Simulation summary

Crystal	Symmetry	System	Method	Result
Li2AgIn	F-43m	-	r2SCAN	density of states within about 0.2 eV of the Fermi level 0.308 states/eV per atom; mean Fermi velocity 10.83 10⁵ m/s; Drude plasma energy (mean over directions) 7.525 eV; resistivity times mean free path, ρλ (mean over directions) 9.798 10⁻¹⁶ Ω m²
Mg2ZnO3	Cc, No. 9	biaxial ε_∥ = +1.2%, (001) plane	PBEsol	lowest optical phonon at the zone centre (negative if imaginary) 117.0 cm⁻¹; mean electronic relative permittivity 3.563; long-wavelength refractive index (mean over directions) 1.887